Calculated properties

cubic MoVW$_{2}$ (F-43m) by r2SCAN → electronic DOS in a window of about ±0.2 eV centered on the Fermi energy 0.430 states/eV per atom, average v$_{F}$ 7.340 10⁵ m/s, Drude ħω_p (rms average over x, y and z) 7.143 eV, orientation-averaged ρλ product 8.457 10⁻¹⁶ Ω m²
tetragonal LuCuOS (P4/nmm), at 5 GPa by r2SCAN (remark: without LO-TO splitting) → highest optical phonon frequency at Γ 602 cm-1
hexagonal molybdenum phosphide, -1% biaxial strain in the (11-20) plane by PBEsol+DMFT → largest screened d-shell local moment in the paramagnetic phase 0.067 μ_B, highest instantaneous on-site magnetic moment of the d electrons 1.712 μ_B, quasiparticle mass renormalisation 1.091
LiZn2GaS4 (I-42m) by PBEsol on HSE06 bands + spin-orbit coupling → direction-averaged μ$_{e}$ at 300 K 291.8 cm²/(V s), 300 K electron mobility parallel to the basal plane 296.6 cm²/(V s), c-axis component of the electron mobility tensor at 300 K 282.2 cm²/(V s), μ$_{h}$ (300 K, directional average) 34.40 cm²/(V s), hole mobility within the (001) plane at 300 K 32.95 cm²/(V s), mobility of holes in the c direction at 300 K 37.29 cm²/(V s)
γ′-tetranickel nitride, -1.2% biaxial strain in the (001) plane by WC → electronic DOS in a window of about ±0.2 eV centered on the Fermi energy 1.634 states/eV per atom, spin polarization near the Fermi level -41.20 %, maximum local spin moment 0.630 μ_B, energy relative to the unstrained structure 4.484 meV/atom, mean in-plane stress (negative in compression) -5.829 GPa
orthorhombic Mo$_{3}$Cu (Cmmm) by r2SCAN+rVV10 → electronic DOS in a window of about ±0.2 eV centered on the Fermi energy 0.566 states/eV per atom, average v$_{F}$ 6.276 10⁵ m/s, Drude ħω_p (rms average over x, y and z) 6.816 eV, orientation-averaged ρλ product 7.814 10⁻¹⁶ Ω m²
TiSe2 (P63mc), +1.6% biaxial strain in the (0001) plane by r2SCAN+D3(BJ) → electronic DOS in a window of about ±0.2 eV centered on the Fermi energy 0.251 states/eV per atom, energy relative to the unstrained structure 5.008 meV/atom, mean in-plane stress (negative in compression) 2.122 GPa
tetragonal TiNiIrSn (I-4m2) by r2SCAN+rVV10 → cell volume per atom 15.0 Å^3/atom